First-principles data

| compound | symmetry | case | functional | remark | result |
|---|---|---|---|---|---|
| HfSnO4 | P21/m | - | GGA-PBEsol | - | calculated E$_{gap}$ 2.7 eV |
| monoclinic ordered YAlGe$_{0.5}$Si$_{0.5}$ | C2/m | - | DFT-LDA | doubtful: it includes the strain energy of another functional's geometry | ΔE$_f$ -0.7 eV/atom |
| trigonal ordered CuIn$_{0.5}$Al$_{0.5}$O$_2$ | P-3m1 | (10-10) facet, slab thickness = 10.6 Å | r2SCAN+rVV10 | - | calculated E$_{gap}$ 0.7 eV |
| claudetite (As$_2$O$_3$) | P2$_1$/c | sheet, number of layers: 1 | PBE+D3(BJ) | - | average distance from each atom to its closest neighbor 1.811 angstrom; thickness t measured between outermost atomic centres 3.974 angstrom; a-axis length 4.566 angstrom; lattice constant b 6.854 angstrom |
| CuAu-I ordered InGaAs2 | P-4m2 | neutral Ga vacancy, 32-atom cell, from the pure elements | PBE+D3 | doubtful: it includes the strain energy of another functional's geometry | formation energy E$_f$ 3.0 eV |
| trigonal Pt1 S1 Te1 | P3m1 | (11-20) facet, slab thickness = 5.8 Å | GGA-PBE | - | average distance from each atom to its closest neighbor 2.455 angstrom; film thickness t from the outermost nuclear positions 3.673 angstrom; shortest interatomic distance d$_{min}$ 2.328 angstrom |
| C11b WSi$_2$ | - | Si$_\text{W}^{0}$, 27-atom simulation cell, -3.6% equibiaxial strain parallel to (001) | revTPSS | - | density of states within about 0.4 eV of the Fermi energy 0.241 states/eV per atom |
| InAlP2 | R3m | neutral Al vacancy (site 2 of 4), 48-atom cell | PBE+D3 | doubtful: the moment doesn't fit the electron count, so bands are partly filled on this k-mesh | net spin magnetization integrated over the cell 2.122 Bohr magnetons; maximum local spin moment 0.461 Bohr magnetons |